AuTi$_{2}$Zr$_{2}$ [Cmmm] by EAM (force field) (remark: doubtful: it relaxed to a cell whose proportions differ from the given one's by over 8%) → softest optical mode frequency at q = 0 (negative if unstable) 53.55 1/cm
Al3Sc2In2N7 [I4/mmm], +0.75% biaxial strain in the (001) plane by DFT-PBEsol → harmonic average of the effective mass of holes over crystal directions 0.557 m_0, energy relative to the unstrained structure 1.241 meV atom⁻¹, mean in-plane normal stress in the tension-positive convention 2.636 GPa
PdCoY$_{2}$C [P4/mmm], +1% (001) biaxial strain by SevenNet-0 (machine-learned potential) → energy relative to the unstrained structure 2.549 meV atom⁻¹, mean in-plane normal stress in the tension-positive convention 2.263 GPa
Nb$_{2}$WTaSi$_{4}$P$_{4}$ [I4mm] by DFT-HSE06 → theoretical energy gap 0.00 eV
BiCaCsBr$_{6}$ [P-31m] by WC (remark: doubtful: it includes the strain energy of another functional's geometry) → total energy with respect to the P312-ordered phase 60.69 meV atom⁻¹
GaCuSr [P6$_{3}$/mmc] by PET-OMAD-S (machine-learned potential) → atomic volume 23.2 A^3/atom
NiPt$_{2}$Pd$_{3}$Fe$_{2}$ [Amm2] by PBEsol+DMFT → maximum long-time d-shell magnetic moment in the paramagnetic phase 2.734 μB, maximum equal-time d-shell moment 2.905 μB
KCO$_{2}$H [Cmcm] by DFT-PBEsol → Hill-averaged shear modulus G$_{H}$ 10.18 GPa, modulus of elasticity (Hill average) 26.40 GPa, Poisson's ratio (Voigt–Reuss–Hill average) 0.296, v$_{L}$ (polycrystal) 4.144 km/s, polycrystalline shear wave velocity 2.230 km/s
CaRuPtSi2 [I-4m2] by SevenNet-l3i5 (machine-learned potential) → atomic volume 17.3 A^3/atom
HfSn7B4N4 [Cm] by OFR2 (remark: doubtful: it includes the strain energy of another functional's geometry) → formation energy per atom 0.15 eV/atom
Mn$_{2}$HfAs$_{2}$ [I4/mmm], -0.5% (110) biaxial strain by DFT-HSE06 → density of electronic states g(E) within roughly 0.2 eV on either side of the Fermi level 0.432 states/eV per atom, energy relative to the unstrained structure 0.650 meV atom⁻¹, mean in-plane normal stress in the tension-positive convention -1.474 GPa
scheelite-type VLuO$_{4}$, +2.4% strain applied along the [100] axis by DFT-r2SCAN → energy relative to the unstrained structure 3.304 meV atom⁻¹, uniaxial stress σ (positive in tension) 4.191 GPa